{"compound": "monoclinic HfO2", "system": "defect pair of a N substitutional on O and a Ta substitutional on Hf, 4-fold Hf-coordinated O site, mean distance 2.20 Å, total magnetic moment 0 μB for q = 0 and 1 μB for q = -1", "method": "DD-r2SCAN + one-dimensional multiphonon theory with HSE06 coupling", "remark": "from an extrapolated curve; near or past the s-wave limit, so it only shows fast capture; such values missed their lab check badly, and real capture can be far faster", "direct MPE electron capture cross section at 300 K (initial charge 0) [cm²]": 4e-14}